Calculations on NbCoSn (F-43m) with DFT (r2SCAN) yield a heat of formation of -0.30 eV atom⁻¹.
Calculations on orthorhombic Co3Ni2Ga4Ge2 (Immm, No. 71) with DFT (r2SCAN) yield a heat of formation of -0.15 eV atom⁻¹.
Calculations on rhombohedral SnHPO3 (R3, No. 146) with DFT (r2SCAN) yield a heat of formation of -1.59 eV atom⁻¹.
Calculations on CuFe7Si4O16 (Pc) with r²SCAN+U yield a heat of formation of -2.13 eV atom⁻¹.
With DFT-PBEsol, we obtain for Ta20Si13 (C2/c) a heat of formation of -0.63 eV atom⁻¹.
Calculations on rhombohedral Cu7Si6O18 (R3, No. 146) with DFT (r2SCAN) yield a heat of formation of -1.95 eV atom⁻¹.
With DFT (r2SCAN), we obtain for beta-Gd2Mo3O12 (P-421m, No. 113) a heat of formation of -2.69 eV atom⁻¹.
With DFT (r2SCAN), we obtain for tetragonal Li4RhH4F (I4/m, No. 87) a heat of formation of -0.84 eV atom⁻¹.
With DFT (r2SCAN), we obtain for hexagonal Zr3C2Sb (P63/mmc, No. 194) a heat of formation of -0.95 eV atom⁻¹.
Calculations on Zn2BeS3 (Cc) with r²SCAN+rVV10 yield a heat of formation of -1.05 eV atom⁻¹.
Calculations on CuRh2Te4 (Fd-3m) with r²SCAN+rVV10 yield a heat of formation of -0.39 eV atom⁻¹.
With r²SCAN+U+rVV10, we obtain for monoclinic NaNi2CoO6 (C2/m, No. 12) a heat of formation of -1.10 eV atom⁻¹.